First-principles data

Task: estimate the harmonic transition-state theory on r2SCAN+rVV10//rev-vdW-DF2 result for the conversion of TiBr$_{4}$* + H* to TiBr$_{3}$* + HBr* on the Si termination of C49-TiSi$_{2}$(021) (cell axes a < c < b) (remark: the same calculation in rev-vdW-DF2 missed its lab check on barriers; the surface itself rearranges; probably too high; only an estimate, as no saddle converged).
Answer: log10 of the backward rate constant in s⁻¹ (300 °C, per site at unit coverages) 9.9

Task: estimate the harmonic transition-state theory on optB88-vdW//rev-vdW-DF2 result for the elementary step CCHCHCCHC* → CCHCHC* + CHC* on Rh(111) at an N precoverage of 4.0 nm⁻² (slab area 1.01 × 10⁻¹⁴ cm² per cell) (remark: the same calculation in rev-vdW-DF2 missed its lab check on clean surfaces' barriers).
Answer: log10 of the backward rate constant in s⁻¹ (300 °C, per site at unit coverages) 3.1

Q: What does harmonic transition-state theory on rev-vdW-DF2 give for the reaction Ni(iPr-dad)2* → Ni(iPr-dad)* + iPr-dad* on Ni/Si-terminated NiSi(111) (iPr-dad: 1,4-diisopropyl-1,4-diazabutadiene) (remark: this method missed its lab check on barriers; the surface itself rearranges; the path may rise further; only an estimate, as no saddle converged)?
A: The log10 of the backward rate constant in s⁻¹ (300 °C, per site at unit coverages) is -28.1.

Q: What does harmonic transition-state theory on rev-vdW-DF2 give for the surface reaction Al(N(CH$_{3}$)$_{2}$)3(ads) + Ta(CH$_{3}$)$_{3}$Cl$_{2}$(ads) → Al(N(CH$_{3}$)$_{2}$)3Cl(ads) + Ta(CH$_{3}$)$_{3}$Cl(ads) on Al-terminated Al$_{3}$Ta(110) (remark: this method missed its lab check on barriers)?
A: The log10 of the backward rate constant in s⁻¹ (300 °C, per site at unit coverages) is -3.4.

Task: estimate the harmonic transition-state theory on rev-vdW-DF2 result for the splitting of surface-bound HBr into surface-bound Br and H atoms on (10$\bar{1}$1)-oriented, Si-terminated hexagonal MoSi$_{2}$ (remark: this method missed its lab check on barriers; the surface itself rearranges).
Answer: log10 of the backward rate constant in s⁻¹ (300 °C, per site at unit coverages) -0.9

Task: estimate the harmonic transition-state theory on optB88-vdW//rev-vdW-DF2 result for the reaction AlH(CH$_{3}$)$_{2}$Cl* + Rh(PF$_{3}$)$_{2}$* → Al(CH$_{3}$)$_{2}$Cl* + RhH(PF$_{3}$)$_{2}$* on the Al/Rh-terminated RhAl(110) surface (remark: the same calculation in rev-vdW-DF2 missed its lab check on barriers; the barrier may be far too high, as the path may not begin at the reactant's lowest pose; only an estimate, as no saddle converged).
Answer: log10 of the backward rate constant in s⁻¹ (300 °C, per site at unit coverages) 1.4

Q: What does harmonic transition-state theory on rev-vdW-DF2 give for the O*-assisted transformation of Ru(acac)3* into Ru(CH$_{3}$C(O)CHC(CH$_{2}$)O)(acac)2* and OH* on Ru(0001) (acac: acetylacetonate) (remark: this method missed its lab check on barriers; close to its periodic image, so may depend on the cell's size; the barrier may be too low, as DFT didn't follow the whole path)?
A: The log10 of the backward rate constant in s⁻¹ (300 °C, per site at unit coverages) is -6.7.

Q: What does harmonic transition-state theory on RPBE//rev-vdW-DF2 give for H$_{2}$* + F* → HF* + H* on Mo(110) (7.1 F/nm² precoverage) (slab area 1.12 × 10⁻¹⁴ cm² per cell) (remark: the layer rearranges into a higher form than its reference, and a lower one may exist; an adsorbed state may be short-lived)?
A: The log10 of the backward rate constant in s⁻¹ (300 °C, per site at unit coverages) is 9.6.

Task: estimate the harmonic transition-state theory on optB88-vdW//rev-vdW-DF2 result for the reaction AlH$_{2}$* + CoCl$_{2}$* → AlH$_{2}$Cl* + CoCl* on the Al/Co-terminated CoAl(110) surface (remark: the same calculation in rev-vdW-DF2 missed its lab check on barriers; the program warned about an electronic state; the saddle is only one stage's, and another may be higher; DFT didn't follow the whole path).
Answer: log10 of the backward rate constant in s⁻¹ (300 °C, per site at unit coverages) 2.8

Task: estimate the harmonic transition-state theory on rev-vdW-DF2 result for the reaction CH$_{3}$CN* + O* → CH$_{2}$CN* + OH* on the Cu(111) surface (remark: this method missed its lab check on barriers).
Answer: log10 of the backward rate constant in s⁻¹ (300 °C, per site at unit coverages) 10.8

Q: What does harmonic transition-state theory on RPBE//rev-vdW-DF2 give for the reaction Al(CH3CH(CH2)CH3)2(CH2CHCH2)* → Al(CH3CH(CH2)CH3)2* + CH2CHCH2* on Al/Ni-terminated NiAl(110)?
A: The log10 of the backward rate constant in s⁻¹ (300 °C, per site at unit coverages) is 6.9 and the log10 of the reaction probability per collision from the gas (300 °C) is -10.4.

Q: What does harmonic transition-state theory on RPBE//rev-vdW-DF2 give for the elementary step Al(CH$_{3}$)$_{2}$Br* → Al(CH$_{3}$)$_{2}$* + Br* on the Al-terminated (110) surface of γ-TiAl (remark: a lower minimum than the products' lies just after the saddle)?
A: The log10 of the backward rate constant in s⁻¹ (300 °C, per site at unit coverages) is 12.3.

Q: What does harmonic transition-state theory on optB88-vdW//rev-vdW-DF2 give for the reaction AlH2(acac)* → AlH(acac)* + H* on Ir(111) (acac: acetylacetonate) (remark: the same calculation in rev-vdW-DF2 missed its lab check on barriers)?
A: The log10 of the backward rate constant in s⁻¹ (300 °C, per site at unit coverages) is 12.1 and the log10 of the reaction probability per collision from the gas (300 °C) is 0.0.

Q: What does harmonic transition-state theory on r2SCAN+rVV10//rev-vdW-DF2 give for OH_ads → H_ads + O_ads on TaSi$_{2}$(10$\bar{1}$2), Si-terminated (remark: the same calculation in rev-vdW-DF2 missed its lab check on barriers; the surface itself rearranges)?
A: The log10 of the backward rate constant in s⁻¹ (300 °C, per site at unit coverages) is -0.5.

Task: estimate the harmonic transition-state theory on optB88-vdW//rev-vdW-DF2 result for the reaction SiH3OC(CH3)(CHC(CH3)(O))* → SiH2OC(CH3)(CHC(CH3)(O))* + H* on Co(0001) (remark: the same calculation in rev-vdW-DF2 missed its lab check on barriers; the path may rise further; it probably has a faster way to split; only an estimate, as no saddle converged; further bonds break past the saddle).
Answer: log10 of the backward rate constant in s⁻¹ (300 °C, per site at unit coverages) -6.2 and log10 of the reaction probability per collision from the gas (300 °C) 0.0

Task: estimate the harmonic transition-state theory on rev-vdW-DF2 result for the reaction H2O* + O* → 2 OH* on Si-terminated PtSi(011) (axes b < a < c) (remark: this method missed its lab check on barriers).
Answer: log10 of the backward rate constant in s⁻¹ (300 °C, per site at unit coverages) -5.6

Task: estimate the harmonic transition-state theory on optB88-vdW//rev-vdW-DF2 result for the elementary step CH$_{3}$CHCHC* + * → CH$_{2}$CHCHC* + H* on tetragonal WSi$_{2}$(112) with Si termination (remark: the same calculation in rev-vdW-DF2 missed its lab check on barriers; the surface itself rearranges).
Answer: log10 of the backward rate constant in s⁻¹ (300 °C, per site at unit coverages) 1.0

Task: estimate the harmonic transition-state theory on RPBE//rev-vdW-DF2 result for the reaction SiF3I* → SiF2I* + F* on Ni-terminated δ-Ni2Si(100) (axes b < a < c) (remark: a bond is so stretched that an adsorbate may be little more than its pieces; DFT didn't follow the whole path).
Answer: log10 of the backward rate constant in s⁻¹ (300 °C, per site at unit coverages) -1.0

Task: estimate the harmonic transition-state theory on r2SCAN+rVV10//rev-vdW-DF2 result for the reaction Al(CH3)2F* → Al(CH3)2* + F* on W(110) (remark: the same calculation in rev-vdW-DF2 missed its lab check on barriers).
Answer: log10 of the backward rate constant in s⁻¹ (300 °C, per site at unit coverages) 11.0 and log10 of the reaction probability per collision from the gas (300 °C) 0.0

Q: What does harmonic transition-state theory on r2SCAN+rVV10//rev-vdW-DF2 give for decomposition of adsorbed CCCHCC to adsorbed CHCC and adsorbed C2 on Al-terminated θ-CuAl$_{2}$(001) (remark: the same calculation in rev-vdW-DF2 missed its lab check on barriers; the surface itself rearranges)?
A: The log10 of the backward rate constant in s⁻¹ (300 °C, per site at unit coverages) is 7.7.

Task: estimate the harmonic transition-state theory on r2SCAN+rVV10//rev-vdW-DF2 result for the H$_{2}$O + Cl → HCl + OH reaction with all species adsorbed on Co/Si-terminated CoSi(100) (remark: the same calculation in rev-vdW-DF2 missed its lab check on barriers; the energy of spin polarization is rev-vdW-DF2's; only an estimate, as no saddle converged; the slab's lower magnetic state isn't used).
Answer: log10 of the backward rate constant in s⁻¹ (300 °C, per site at unit coverages) 11.9

Task: estimate the harmonic transition-state theory on rev-vdW-DF2 result for the reaction AlH(CH3)F* → Al(CH3)F* + H* on Al/Ir-terminated IrAl(110) (remark: this method missed its lab check on barriers; no saddle was found on the path).
Answer: log10 of the backward rate constant in s⁻¹ (300 °C, per site at unit coverages) 11.8 and log10 of the reaction probability per collision from the gas (300 °C) 0.0

Q: What does harmonic transition-state theory on RPBE//rev-vdW-DF2 give for the reaction OSiO* → SiO* + O* on Ru/Si-terminated CsCl-type RuSi(110) (remark: a pose that displaces a surface atom is lower)?
A: The log10 of the backward rate constant in s⁻¹ (300 °C, per site at unit coverages) is 7.7.

Task: estimate the harmonic transition-state theory on rev-vdW-DF2 result for the dissociation of Mo(NH$_{3}$)(CO)$_{2}$* into Mo(NH$_{3}$)(CO)* and CO* on Mo/N-terminated β-Mo$_{2}$N(001) (remark: this method missed its lab check on barriers; no saddle, as the path falls straight to the products).
Answer: log10 of the backward rate constant in s⁻¹ (300 °C, per site at unit coverages) 11.3